Within harmonic transition-state theory on r2SCAN+rVV10//rev-vdW-DF2, the reaction MoCp(CO)2(NO)* → MoCp(CO)2* + NO* on Mo(110) precovered with 1.1 (Cp) per nm² (simulation cell of 1.75 nm² in the surface plane) (remark: the same calculation in rev-vdW-DF2 missed its lab check on clean surfaces' barriers; only an estimate, as no saddle converged; may be too fast, as any rise to the separated fragments isn't counted) is found to have a log10(sr) at 300 °C, with sr the reactive sticking coefficient without blocking by the layer of 0.0. the reaction Ru(Me-amd)2(CO)2* → Ru(Me-amd)2(CO)* + CO* on Ru(0001) precovered with 12.6 Si per nm² (1.59 nm² cell, Me-amd: N,N'-dimethylacetamidinate) was studied in harmonic transition-state theory on rev-vdW-DF2 (remark: this method missed its lab check on clean surfaces' barriers; the layer has a lower arrangement that the search missed; the surface itself rearranges; the layer rearranges into a lower form than its reference; the search may have missed a lower arrangement of the layer; DFT didn't follow the whole path; may be too fast, as any rise to the separated fragments isn't counted), where its log10 of the probability of reaction per surface impingement from the gas at 300 °C equals -6.1. the dissociation of adsorbed CH3CH2OH into adsorbed CH2CH2OH and H on CO-precovered Rh(111) (9.9 CO per nm²) (simulation cell of 1.01 nm² in the surface plane) was studied in harmonic transition-state theory on optB88-vdW//rev-vdW-DF2 (remark: the same calculation in rev-vdW-DF2 missed its lab check on clean surfaces' barriers; any barrier to entering the layer is left out), where its log10(sr) at 300 °C, with sr the reactive sticking coefficient without blocking by the layer equals -7.4. the reaction Ir(EtCp)(cod)* → Ir(cyclo[CCH2CH2CHCHCH2CH2CH])(EtCp)* + H* on Ir(111) precovered with 1.2 (EtCp) per nm² (1.61 nm² cell, cod: 1,5-cyclooctadiene) was studied in harmonic transition-state theory on r2SCAN+rVV10//rev-vdW-DF2 (remark: the same calculation in rev-vdW-DF2 missed its lab check on clean surfaces' barriers; any barrier to entering the layer is left out; may be too fast, as any rise to the separated fragments isn't counted), where its log10(sr) at 300 °C, with sr the reactive sticking coefficient without blocking by the layer equals 0.0.